Calculated properties

Q: What does r2SCAN+rVV10 give for Ca-substituted wurtzite ZnS (33.3% cation-site substitution) (fully relaxed, single Zn32Ca16S48 SQS)?
A: The density is 3.363 g/cm³, the effective polar phonon frequency (perpendicular to c) is 215 cm-1 and the effective polar phonon frequency (along c) is 216 cm-1.